{"formula": "PdSeO4", "sg": "C2/c", "xc": "PBEsol", "shortest distance from O to its first shell of neighbours [Å]": 1.680, "longest distance from O to its first shell of neighbours [Å]": 1.684}
{"formula": "YBi3S4Se2", "sg": "Pm", "xc": "GLLB-SC", "electron effective mass [m_e]": 0.33}